When Ni4ZrHf2As4 [I-42m] is calculated with MACE-MPA-0+D3(BJ) (machine-learned potential), the mean atomic volume is 16.6 A^3/atom. When a neutral Ga vacancy (site 5 of 5) in In2Ga5Sb7 [P1] (28-atom cell, from the pure elements) is calculated with r²SCAN (remark: doubtful), the ΔE_f is 2.43 eV.